According to r2SCAN+rVV10, KRbSiSeS₂ in C2/m, no. 12 has an effective electron mass at 16° to the [101] direction of 0.66 m0, a m_e* along b of 0.73 m0 and an effective electron mass at 7° to the [101̄] direction of 3.0 m0.